Calculations on PtNiFe2B4 (space group #6) (2/2 superlattice) with PBEsol yield a Ni–neighbour distance averaged over the 7 closest atoms of 2.129 Å and a Pt–neighbour distance averaged over the 7 closest atoms of 2.250 Å.